GGA-PBEsol predicts that rhombohedral In6Au2AgNi3 in R-3 (ε_biax = +3% in the (0001) plane) (remark: without LO-TO splitting) has a highest phonon wavenumber at q = 0 (without LO–TO splitting) of 242 1/cm.
HSE06 hybrid DFT gives tetragonal AlInSi2 in P4/mmm (remark: doubtful: it relaxed to a cell whose proportions differ from the given one's by over 8%) a formation enthalpy of 0.39 eV per atom.
HSE06 hybrid DFT predicts that tetragonal ZnFr2F5 in P4/mmm (-2% uniaxial strain parallel to [110]) (remark: without LO-TO splitting) has a highest phonon wavenumber at q = 0 (without LO–TO splitting) of 475 1/cm.
WC predicts that hexagonal CeSH in P63/mmc has a net magnetization of 0.31 μ_B/atom.
GGA-PBEsol gives trigonal Al3AsSb2 in P3m1 (P = 1 GPa) a volume per atom of 26.6 Å³/atom.
GGA-PBEsol predicts that tetragonal Al3Sc5N8 in P4mm has a lowest zone-centre optic mode frequency (negative when imaginary) of 135.4 1/cm.
DFT-LDA predicts that hexagonal AlZn3 in P63/mmc has a calculated energy band gap of 0.00 eV.
GFN1-xTB (tight binding) predicts that rhombohedral Al4BP5 in R3m has a second-order elastic constant C44 of 35.57 GPa, a Poisson's ratio ν_H in the Hill approximation of 0.297, a Vickers hardness (empirical model) of 5.754 GPa, a v_L (polycrystal) of 7.550 km/s, a transverse acoustic velocity v_T in polycrystalline form of 4.057 km/s and a Debye temperature derived from elastic moduli of 500.0 K.